When an O atom (bonded to 1 In and 2 Ga; 2.93 Å from the defect) at interstitial H (charge -1; as H on metal; nearest metals Ga at 1.6 Å, Ga at 2.2 Å, In at 2.2 Å, Ga at 2.8 Å and Zn at 3.0 Å) in InGaZnO$_4$ quenched into the amorphous state at 270 K ps⁻¹ is calculated with HSE06 on r2SCAN geometries (remark: such values missed their lab check; a learned potential made the glass; usually not the lowest form at this charge), the electric quadrupole coupling constant C_Q of the O-17 nucleus is 5.42 MHz.